Simulation summary

When LiYZn$_{17}$ (space group R3m) is calculated with r2SCAN, the cell volume per atom is 15.3 Å^3/atom.
When BaGa2As2 (space group P21/c) is calculated with a learned potential, on slabs that it relaxed and DFT didn't, the weighted surface energy ⟨γ⟩ from the Wulff construction (slabs optimised with an ML potential, not with DFT) is 0.61 J m⁻², the area fraction of the dominant facet family in the Wulff shape (MLIP-relaxed slabs, no DFT relaxation) is 56 %, the Wulff shape flatness (MLIP-relaxed slabs, no DFT relaxation) is 1.27, the elongation of the equilibrium crystal shape from slabs relaxed with a machine-learned potential rather than DFT is 1 and the Wulff shape sphericity (MLIP-relaxed slabs, no DFT relaxation) is 0.86.
We ran r2SCAN on Ti$_3$N$_2$ (space group R$\bar{3}$c) and found that its elongation of the equilibrium morphology is 1.11, its flatness of the minimum-surface-energy crystal shape is 1, its Wulff-averaged surface energy is 2.312 J m⁻², its ΔE$_f$ (5 nm particle) is -1.417 eV per atom and its ECS sphericity is 0.94.
We ran r2SCAN+rVV10 on a (10$\bar{1}$4)-oriented NaTbSe$_2$ surface (space group R$\bar{3}$m) (remark: about 1.8 eV less on a face of like energy; 4f levels left out) and found that its χ (semilocal DFT) is 3.11 eV and its semilocal ionization energy is 5.26 eV.
When CdBe$_2$Se$_3$ (space group Fdd2) is calculated with G₀W₀@r2SCAN, the calculated E$_g$ (G0W0) is 3.85 eV.
When LaPd$_2$B$_2$C (space group I4/mmm) is calculated with r2SCAN, harmonic, the frequency of the lowest-lying optic mode at the Brillouin-zone centre (r²SCAN, imaginary taken as negative) is 107 1/cm, the r2SCAN wavenumber of the highest optical mode at Γ excluding the non-analytical term is 1325 1/cm, the DFT (r2SCAN) frequency of the lowest-lying period-doubling lattice mode (imaginary taken as negative) is 75 1/cm, the frequency of the most unstable phonon mode from r2SCAN (negative, or 0 if all modes are stable) is 0 1/cm, the highest lattice vibrational frequency from the r2SCAN meta-GGA is 1325 1/cm and the ⟨ω$_{ph}$⟩ (r2SCAN) is 330 1/cm.
When Bi$_4$Cu$_4$W$_7$O$_{29}$(SO$_3$) (space group P1) is calculated with r2SCAN, the bulk modulus K is 72 GPa.
We ran r2SCAN+rVV10 on a (010)-oriented silicon monotelluride surface (space group Cmc2$_1$) and found that its ionization potential is 4.70 eV.
We ran PBEsol on MgV$_{64}$Si$_{31}$C$_{32}$ (space group P$\bar{6}$m2) and found that its net magnetization is 0.00 μ_B/atom.
We ran r2SCAN+rVV10 on the (511) surface of pyrite-type ZnSe2 (space group Pa-3) (remark: may be polar) and found that its E$_{surf}$ is 0.52 J m⁻².
We ran the study of adsorption in HSE06 (starting from r2SCAN's structures) on a (20$\bar{1}$)-oriented Sc$_6$CN$_2$ surface (space group C2/m) and found that its DFT-HSE06 adsorption energy of atomic hydrogen is -1.39 eV, its DFT-HSE06 adsorption energy of atomic nitrogen is -2.30 eV and its difference in adsorption energies (H minus N) at the HSE06 level is 0.90 eV.
When Rh4GeSb3 (space group Pm) is calculated with r2SCAN+rVV10, the surface energy for the energetically favored orientation and termination is 1.46 J m⁻².
When CrV$_{15}$Si$_8$O$_{56}$ (space group P1) is calculated with r2SCAN, the formation energy from the elements is -2.55 eV per atom.
We ran HSE06 with spin-orbit coupling where it matters, averaged at 300 K, over all directions on In$_2$GeTe (space group I$\bar{4}$2d) and found that its average effective mass of holes with the HSE06 hybrid functional is 0.39 m0.
When Ti$_6$Ga$_2$N (space group P$\bar{3}$m1) is calculated with r2SCAN, the modulus of rigidity is 72 GPa and the Young's modulus E is 184 GPa.
We ran LDA on Y2Be2SiO7 (space group P-421m) and found that its net magnetization is 0.00 μ_B/atom.